Computed values

CdSiS₂ [P-6m2] by LDA => shear modulus (Hill average) 14.87 GPa, Young's modulus (Hill average) 41.44 GPa, elastic constant C11 82.38 GPa, elastic constant C12 74.23 GPa, elastic constant C13 30.91 GPa, elastic constant C33 147.9 GPa
Ca₃In₃CdPb [R-3m] by MACE-MPA-0 (machine-learned potential) => shear modulus (Hill average) 11.45 GPa, Young's modulus (Hill average) 30.30 GPa, elastic constant C11 40.74 GPa, elastic constant C12 18.85 GPa, elastic constant C13 21.40 GPa, elastic constant C33 56.00 GPa
YAlN₂ [R-3m] by PET-OMat-S (machine-learned potential) => shear modulus (Hill average) 80.27 GPa, Young's modulus (Hill average) 209.2 GPa, elastic constant C11 311.6 GPa, elastic constant C12 128.0 GPa, elastic constant C13 82.79 GPa, elastic constant C33 386.8 GPa
Bi₂FeNiO₆ [R3] by SevenNet-l3i5 (machine-learned potential) => shear modulus (Hill average) 39.72 GPa, Young's modulus (Hill average) 98.95 GPa, elastic constant C11 169.9 GPa, elastic constant C12 85.72 GPa, elastic constant C13 33.44 GPa, elastic constant C33 56.24 GPa
NbSiC₂ [R3m] by PET-OMAD-S (machine-learned potential) => shear modulus (Hill average) 77.64 GPa, Young's modulus (Hill average) 205.8 GPa, elastic constant C11 330.4 GPa, elastic constant C12 103.3 GPa, elastic constant C13 133.6 GPa, elastic constant C33 373.4 GPa
fcc Cu by SevenNet-0 (machine-learned potential) => shear modulus (Hill average) 37.86 GPa, Young's modulus (Hill average) 104.4 GPa, elastic constant C11 175.9 GPa, elastic constant C12 126.6 GPa, elastic constant C44 50.51 GPa, Poisson's ratio (Hill average) 0.378; vs measured: shear modulus 46 GPa (99.90% pure), Young's modulus 125 GPa (fcc), C11 170 GPa (fcc, single crystal, listed beside 0 K calculations), C12 123 GPa (fcc, single crystal, 298 K), C44 75.7 GPa (single crystal, 298 K), Poisson's ratio 0.355 (polycrystal, 99.9% purity)
In₂AsSb [P-4m2] by PBE (remark: doubtful) => shear modulus (Hill average) 21.13 GPa, Young's modulus (Hill average) 54.45 GPa, elastic constant C11 74.63 GPa, elastic constant C12 21.24 GPa, elastic constant C13 33.00 GPa, elastic constant C33 62.86 GPa
TaNbP₂ [P-6m2] by PET-OMat-S (machine-learned potential) (remark: doubtful: it relaxed to a cell whose proportions differ from the given one's by over 8%) => shear modulus (Hill average) 66.05 GPa, Young's modulus (Hill average) 176.2 GPa, elastic constant C11 229.2 GPa, elastic constant C12 120.4 GPa, elastic constant C13 170.3 GPa, elastic constant C33 236.3 GPa
ZrPdSn [F-43m] by optB88-vdW => shear modulus (Hill average) 52.63 GPa, Young's modulus (Hill average) 137.0 GPa, elastic constant C11 174.2 GPa, elastic constant C12 85.38 GPa, elastic constant C44 58.98 GPa
cubic perovskite CaTiO₃ by PET-MAD-S 1.6 (machine-learned potential) => shear modulus (Hill average) 113.8 GPa, Young's modulus (Hill average) 284.2 GPa, elastic constant C11 363.1 GPa, elastic constant C12 101.4 GPa, elastic constant C44 103.7 GPa, Poisson's ratio (Hill average) 0.249; vs measured: CaTiO3 (perovskite, Pnma): shear modulus 104 GPa (isotropic aggregate value), Poisson's ratio 0.25
Na5LiF6 [C2/m] by PET-MAD-S 1.6 (machine-learned potential) => shear modulus (Hill average) 33.71 GPa, Young's modulus (Hill average) 84.04 GPa
NaMgAs [P4/nmm] by PBEsol => shear modulus (Hill average) 21.14 GPa, Young's modulus (Hill average) 52.83 GPa, elastic constant C11 78.79 GPa, elastic constant C12 6.61 GPa, elastic constant C13 19.95 GPa
Hf3NbO8 [Cmmm] by MACE-MPA-0 (machine-learned potential) => shear modulus (Hill average) 105.5 GPa, Young's modulus (Hill average) 279.6 GPa, Poisson's ratio (Hill average) 0.325, longitudinal speed of sound in a polycrystal 6.481 km/s, transverse speed of sound in a polycrystal 3.302 km/s, elastic Debye temperature 498.2 K
InAl₂P₂As [I-4m2] by PBEsol => shear modulus (Hill average) 38.72 GPa, Young's modulus (Hill average) 99.13 GPa, elastic constant C11 135.3 GPa, elastic constant C12 33.18 GPa, elastic constant C13 57.77 GPa
SrTiO3 [R3m] by MACE-MPA-0 (machine-learned potential) => shear modulus (Hill average) 63.56 GPa, Young's modulus (Hill average) 163.9 GPa, elastic constant C11 271.5 GPa, elastic constant C12 85.98 GPa, elastic constant C13 55.67 GPa, elastic constant C33 237.0 GPa; vs measured: SrTiO3 (Pm-3m): Young's modulus 267 GPa; SrTiO3 (perovskite, Pm-3m): shear modulus 117 GPa (isotropic aggregate)
LaYAu2Bi4 [P4mm] by PET-OMat-S (machine-learned potential) => shear modulus (Hill average) 17.76 GPa, Young's modulus (Hill average) 48.19 GPa, elastic constant C11 81.54 GPa, elastic constant C12 41.30 GPa, elastic constant C13 47.37 GPa, elastic constant C33 71.03 GPa